First-principles data

With r2SCAN, we obtain for K2NaBP2 in C2/m a density ρ of 1.78 g/cc, an E_compound − E_competing phases of -14 meV per atom and a cohesive energy of the solid of 3.16 eV atom⁻¹.